Computed values

We ran revTPSS on monoclinic AgAuAl2O4 in C2/m (remark: doubtful: it includes the strain energy of another functional's geometry) and found that its energy of mixing from AgAlO2 and AuAlO2 in the P63/mmc structure is -14.98 meV/atom.